DFT results

We ran rev-vdW-DF2 on TiSn2Pt2Se10 (space group P3m1) and found that its formation enthalpy is -0.50 eV per atom.
When C6H4ClBi3 (space group P-1) is calculated with DFT-LDA (remark: doubtful: it includes the strain energy of another functional's geometry), the formation enthalpy is 0.62 eV per atom.
When Ta2V3Rh (space group R-3m) is calculated with AM05, the formation enthalpy is -0.27 eV per atom.
When Pd2Pt6Ga (space group Imm2) is calculated with r2SCAN+SOC (remark: doubtful: it includes the strain energy of another functional's geometry), the formation enthalpy is -0.22 eV per atom.